Ag₂Pt₇La₃ (space group #12) by r2SCAN → unit cell dimension a 9.570 Å, b lattice parameter 5.525 Å, c 9.506 Å
Pb5CdS6 (space group P-3m1), (10-10) surface, 10.7 Å film by MS-PBEl (remark: doubtful: it includes the strain energy of another functional's geometry) → surface energy γ 0.32 J/m^2
HfCaLi₂F₈ (space group #82), neutral Hᵢ defect, 24-atom supercell by HSE06 (remark: doubtful) → maximum atom-resolved spin moment 0.729 μ_B
AuSrP (space group #47), neutral V_P defect, 24-atom supercell by r2SCAN → density of electronic states g(E) within roughly 0.4 eV on either side of the Fermi level 0.215 states/eV per atom
InMoO₄ (space group #65), (010) surface plane, 13.6 Å thick film by rVV10 (remark: doubtful: it includes the strain energy of another functional's geometry) → surface energy γ 0.82 J/m^2
CuAu-type PtNi, Ag_Ni defect, 25% Ag doping by PBEsol → density of electronic states g(E) within roughly 0.4 eV on either side of the Fermi level 1.366 states/eV per atom, spin polarisation near the Fermi level -33.02 %, net magnetic moment of the simulation cell (spin only) 3.219 μ_B, maximum atom-resolved spin moment 0.770 μ_B
Nb₂TiK₃O₉ (space group #164), neutral V_O defect (next to 2 Nb), 30-atom supercell, referenced to the pure elements by MACE-MPA-0 (machine-learned potential) → defect formation energy 0.52 eV
Ag₅Zr₃ (space group #123), (110) surface plane, 9.4 Å thick film by r2SCAN → ⟨dNN⟩ 2.867 Å, extent of the slab's atomic coordinates along the surface normal 7.249 Å, min. internuclear distance 2.818 Å
AgCNTe (space group #58) by vdW-DF2 (remark: doubtful: it includes the strain energy of another functional's geometry) → formation energy per atom 0.34 eV/atom
Ru3Co (space group P-6m2) by HSE12s → density of electronic states g(E) within roughly 0.4 eV on either side of the Fermi level 0.718 states/eV per atom, spin polarisation near the Fermi level -14.67 %, maximum atom-resolved spin moment 2.503 μ_B
GaRh₂CaGe (space group #129) by PET-OMAD-S (machine-learned potential) → formation energy per atom -0.77 eV/atom
Al₄Pt₂Ru (space group #166), Ag_Pt defect, sublattice concentration 1/8 by PBEsol → energy of substitution 2.09 eV
Ti5Ta5Si6 (space group Amm2) by r2SCAN → density of electronic states g(E) within roughly 0.4 eV on either side of the Fermi level 0.664 states/eV per atom
Cd5S3Te2 (space group Cm), Se substituting for S (site 2 of 3), 1 in 9 by HSE06 → theoretical largest energy gap near the Fermi level 0.723 eV, theoretical energy gap between occupied and unoccupied states 0.723 eV [experiment: CdS0.6Te0.4 (alloy): optical gap 1.54 eV (film, direct allowed transition, Tauc plot)]
Mg2Cd2Zn2Se5S (space group C2) by SOGGA11-X → theoretical band gap 4.14 eV
Al₃ZnRu₂ (space group #123) by r2SCAN → cell volume per atom 13.6 Å³ per atom
VHf₂S₄Se₂ (space group #164), neutral Vac_V defect, 36-atom supercell, referenced to the pure elements by PET-OMat-S (machine-learned potential) (remark: doubtful: it includes the strain energy of another functional's geometry) → defect formation energy 3.45 eV
NiCoSi₄ (space group #59), Cu_Co defect, sublattice concentration 1/4 by PBEsol (remark: doubtful) → energy of substitution 2.27 eV
La₄N₂SSe₂ (space group #12), (010) surface plane, 4.0 Å thick film by GAM → E_vac − E_VBM 3.64 eV
ordered Ge₂.₅Si₁.₅C (space group #44), (010) surface plane, 5.4 Å thick film by PBEsol → density of electronic states g(E) within roughly 0.2 eV on either side of the Fermi level 0.260 states/eV per atom
VInCsCl₆ (space group #149), (112̄0) surface plane, 6.5 Å thick film by r²SCAN+rVV10 (remark: not the ground state) → net magnetization 0.33 μB/atom
NbTa₂C₃ (space group #164) by PET-OMAD-S (machine-learned potential) (remark: without LO-TO splitting) → maximum zone-center phonon frequency (no LO-TO splitting) 683 cm^-1
Sc₈C₃NS₃ (space group #166), Hf_Sc defect (6-fold site), sublattice concentration 1/16 by PBEsol → density of electronic states g(E) within roughly 0.4 eV on either side of the Fermi level 0.362 states/eV per atom
LuFe4Al8 (space group I4/mmm), neutral Al-on-Fe antisite, 26-atom cell, from the pure elements by PBEsol → defect formation energy 0.73 eV
ordered Mg₀.₅Cd₀.₂₅Zn₀.₂₅Te (space group #38), In_Cd defect, sublattice concentration 1/4 by PBEsol → theoretical largest energy gap near the Fermi level 1.123 eV, theoretical energy gap between occupied and unoccupied states 0.000 eV
cubic perovskite SrFeO3 (space group Pm-3m) by HSE06 → density of electronic states g(E) within roughly 0.4 eV on either side of the Fermi level 0.081 states/eV per atom, spin polarisation near the Fermi level 98.86 %, maximum atom-resolved spin moment 3.639 μ_B [experiment: ordered moment 2.7 μB (perovskite, for Fe, 77 K, helical spin structure)]
IrRaNaH₆ (space group #216), (110) surface plane, 5.6 Å thick film by r²SCAN+rVV10+SOC → E_vac − E_VBM 4.28 eV
BiLa₆Se₅ (space group #12), (010) surface plane, 19.5 Å thick film by HSE12s → work function 2.26 eV
1T-TaS₂, Pb_Ta defect, sublattice concentration 1/18 by HISS (remark: doubtful: the cells may differ in a second way, such as a distortion that only some of them made, so their differences needn't come from the stated change) → density of electronic states g(E) within roughly 0.4 eV on either side of the Fermi level 0.321 states/eV per atom
Ru₂HfGe (space group #225) by r²SCAN+rVV10 → density of electronic states g(E) within roughly 0.4 eV on either side of the Fermi level 0.169 states/eV per atom
Mo₂VNbB₄ (space group #38), (010) surface plane, 4.7 Å thick film by PBEsol → surface energy γ 4.23 J/m^2
Al₆Cu₂Ru (space group #164), (101̄1) surface plane, 9.9 Å thick film by r2SCAN → density of electronic states g(E) within roughly 0.2 eV on either side of the Fermi level 0.467 states/eV per atom